Within hybrid DFT (HSE06), BaPd$_{3}$Ga$_{4}$ intermetallic (space group No. 123) is found to have a density of states within about 0.4 eV of the Fermi level of 0.363 states/eV per atom.
Within DFT (r2SCAN), S substituting for Te in Ag2Te2Se (space group P-1) (1 in 14) is found to have a density of states within about 0.4 eV of the Fermi level of 0.502 states/eV per atom.
Within HSE03, the point defect Zn$_\text{In}$ (site 1 of 2) in In$_{3}$Te$_{4}$ (indium telluride) (space group No. 166) (on 1 of 12 sublattice sites) (remark: doubtful) is found to have a density of states within about 0.4 eV of the Fermi level of 0.189 states/eV per atom.
Within hybrid DFT (HSE06), the neutral point defect Va$_\text{S}$ (site 1 of 4) in KV$_{5}$S$_{8}$ (potassium vanadium sulfide) (space group No. 12) (supercell of 28 atoms) (remark: doubtful: the average over energy may be far from the value at the Fermi level itself, and can even change the other way) is found to have a density of states within about 0.4 eV of the Fermi level of 0.024 states/eV per atom and a spin polarisation near the Fermi level of 95.79 %.
N substituting for C in Zr4RuAlC2 (space group P-6m2) (1 in 8) was studied in DFT-PBEsol, where its density of states within about 0.4 eV of the Fermi level equals 0.544 states/eV per atom.
The point defect N$_\text{S}$ (next to 3 Ta) in Sn$_{2}$TaS$_{2}$Se$_{4}$ (space group No. 156) (on 1 of 8 sublattice sites) was studied in r2SCAN+rVV10, where its density of states within about 0.4 eV of the Fermi level equals 0.241 states/eV per atom.
Within DFT (r2SCAN), Ga substituting for Ni (site 4 of 4) in Fe3CoNi4 (space group R3m) (6.25% Ga) is found to have a density of states within about 0.4 eV of the Fermi level of 0.858 states/eV per atom, a spin polarisation near the Fermi level of -66.24 %, a net spin moment of the cell of 50.78 μB and a largest spin moment on one atom of 2.936 μB.
The point defect N$_\text{C}$ (next to 1 Si) in SnSi$_{4}$C$_{3}$Ge$_{2}$ (space group No. 156) (on 1 of 9 sublattice sites) was studied in GFN1-xTB (tight binding), where its density of states within about 0.4 eV of the Fermi level equals 0.163 states/eV per atom.
Within optPBE-vdW, a neutral Ta vacancy in TaRh2 (space group P63/mmc) (36-atom cell) is found to have a density of states within about 0.4 eV of the Fermi level of 0.596 states/eV per atom.
The point defect Ni$_\text{Ir}$ (site 1 of 3) in Y$_{2}$Ir$_{4}$CoSi$_{3}$ (yttrium iridium cobalt silicide) (space group No. 115) (on 1 of 16 sublattice sites) was studied in DFT-PBEsol, where its density of states within about 0.4 eV of the Fermi level equals 0.611 states/eV per atom, its spin polarisation near the Fermi level equals -6.83 %, its net spin moment of the cell equals 3.623 μB and its largest spin moment on one atom equals 1.002 μB.
L12 MnNi3 (space group Pm-3m) was studied in DFT-PBEsol, where its density of states within about 0.4 eV of the Fermi level equals 1.147 states/eV per atom, its spin polarisation near the Fermi level equals 18.48 %, its shear modulus (Hill average) equals 104.0 GPa, its Young's modulus (Hill average) equals 266.2 GPa, its elastic constant C11 equals 284.6 GPa and its elastic constant C12 equals 160.5 GPa.
A neutral Pd vacancy in Zr2Nb2Pd (space group I4/mmm) (25-atom cell) was studied in DFT (r2SCAN), where its density of states within about 0.4 eV of the Fermi level equals 0.947 states/eV per atom.
The neutral point defect V$_\text{Nb}$ in ordered Ta$_{1.5}$Nb$_{1.5}$Pt (space group No. 155) (supercell of 32 atoms) was studied in hybrid DFT (HSE06), where its density of states within about 0.4 eV of the Fermi level equals 0.659 states/eV per atom.
Within DFT-PBEsol, the point defect Pb$_\text{Pt}$ in fluorite-type Sn$_{2}$Pt (space group No. 225) (on 1 of 8 sublattice sites) (remark: doubtful) is found to have a density of states within about 0.4 eV of the Fermi level of 0.507 states/eV per atom.
The neutral point defect V$_\text{Al}$ in HfPtAl intermetallic (space group No. 157) (supercell of 27 atoms) was studied in DFT-PBEsol, where its density of states within about 0.4 eV of the Fermi level equals 0.452 states/eV per atom.
Within DFT (r2SCAN), Au substituting for Al in Ti2AlC MAX phase (space group P63/mmc) (1 in 8) is found to have a density of states within about 0.4 eV of the Fermi level of 0.443 states/eV per atom.
AgAu$_{2}$Sn intermetallic (space group No. 36) was studied in DFT-PBEsol, where its density of states within about 0.4 eV of the Fermi level equals 0.342 states/eV per atom and its highest zone-centre vibration of the computed cell equals 153.9 cm⁻¹.
Ni$_{2}$AlO$_{4}$ (nickel aluminum oxide) (space group No. 141) was studied in WC, where its density of states within about 0.4 eV of the Fermi level equals 0.583 states/eV per atom, its spin polarisation near the Fermi level equals 58.61 % and its largest spin moment on one atom equals 1.195 μB.
Mo$_{3}$TiS$_{4}$Se$_{4}$ (space group No. 156) was studied in SCAN+rVV10, where its density of states within about 0.4 eV of the Fermi level equals 0.125 states/eV per atom.
The point defect Al$_\text{Ge}$ in ordered Hf$_{2}$Sn$_{0.5}$Ge$_{0.5}$ (space group No. 124) (25% Al-doped) was studied in optB86b-vdW, where its density of states within about 0.4 eV of the Fermi level equals 0.573 states/eV per atom.
Within hybrid DFT (HSE06), Nb$_{3}$Ge$_{2}$ (niobium germanide) (space group No. 127) is found to have a density of states within about 0.4 eV of the Fermi level of 0.439 states/eV per atom.
Within DFT (r2SCAN), the neutral point defect V$_\text{Pt}$ (next to 2 Ag and 10 Pt) in Pt$_{13}$Ag$_{3}$ intermetallic (space group No. 187) (supercell of 48 atoms) is found to have a density of states within about 0.4 eV of the Fermi level of 1.012 states/eV per atom.
The point defect Sc$_\text{Hf}$ in HfAuCu$_{4}$ intermetallic (space group No. 216) (on 1 of 4 sublattice sites) was studied in DFT-PBEsol, where its density of states within about 0.4 eV of the Fermi level equals 0.450 states/eV per atom.
The point defect Zn$_\text{Al}$ in AuAl intermetallic (space group No. 62) (25% Zn-doped) was studied in r2SCAN+SOC, where its density of states within about 0.4 eV of the Fermi level equals 0.211 states/eV per atom.
YNi$_{4}$Sn$_{6}$ intermetallic (space group No. 121) was studied in DFT (r2SCAN), where its density of states within about 0.4 eV of the Fermi level equals 0.516 states/eV per atom.
Within DFT (LDA), Ge$_{2}$Si$_{5}$C (space group No. 38) is found to have a density of states within about 0.4 eV of the Fermi level of 0.121 states/eV per atom.
Within HSE06+D3(BJ), Fe2Te (space group P-3m1) is found to have a density of states within about 0.4 eV of the Fermi level of 0.196 states/eV per atom, a spin polarisation near the Fermi level of -69.49 % and a largest spin moment on one atom of 3.068 μB.
The point defect Hg$_\text{Al}$ (8-fold site) in Ca$_{3}$Ag$_{2}$Al$_{9}$ intermetallic (space group No. 12) (on 1 of 18 sublattice sites) was studied in r2SCAN+SOC, where its density of states within about 0.4 eV of the Fermi level equals 0.246 states/eV per atom.
RuRh$_{8}$ intermetallic (space group No. 139) was studied in DFT (r2SCAN), where its density of states within about 0.4 eV of the Fermi level equals 1.138 states/eV per atom.
HfAgCu intermetallic (space group No. 123) was studied in DFT-PBEsol, where its density of states within about 0.4 eV of the Fermi level equals 0.474 states/eV per atom.
Within hybrid DFT (HSE06), the neutral point defect V$_\text{Pt}$ (next to 6 Au and 6 Pt) in Pt$_{3}$Au$_{2}$ intermetallic (space group No. 164) (supercell of 35 atoms) is found to have a density of states within about 0.4 eV of the Fermi level of 0.659 states/eV per atom.
The neutral point defect V$_\text{Cu}$ in Ag$_{2}$CuAl$_{2}$ intermetallic (space group No. 160) (supercell of 35 atoms) was studied in hybrid DFT (HSE06), where its density of states within about 0.4 eV of the Fermi level equals 0.266 states/eV per atom.